Simulation summary

We ran r2SCAN+rVV10 on a top Co atom (originally bonded to 5 Cl) carrying 1 NH3 on (101̄4)-oriented CoCl₂ surface (1.49 nm² cell) and found that its Bader charge of the Co atom is 1.24 e, its Σq_Bader over the ligands is 0.12 e, its outward displacement of the Co atom is 0.25 Å, its shortest cobalt–surface bond length is 2.39 Å and its number of remaining Co–surface bonds is 5.